First-principles data

compound	symmetry	functional	result
tetragonal Pd$_3$AuS$_4$	P4$_2$/m, tetragonal	r2SCAN	crystal density 7.42 g/cm3; formation energy with respect to competing phases 22 meV per atom; atomisation energy per atom 3.80 eV per atom; density of states at the Fermi level 0.30 per eV per atom
tetragonal MnRuP	P4/nmm, tetragonal	r2SCAN	maximum local moment m$_{max}$ 3.80 Bohr magnetons; magnetization 0.00 T; spin polarization ratio at the Fermi energy (absolute value) 0.0 %; ferromagnetic stabilization energy relative to the lowest competing magnetic order -126 meV per magnetic atom